Calculated properties

Within DFT-PBEsol, Zr5Nb3Pd2 [Amm2] (remark: doubtful: the cell and its end members may not have kept one structure) is found to have a mixing energy relative to Nb4Pd and Zr4Pd in the Fmmm structure of 101.6 meV per atom.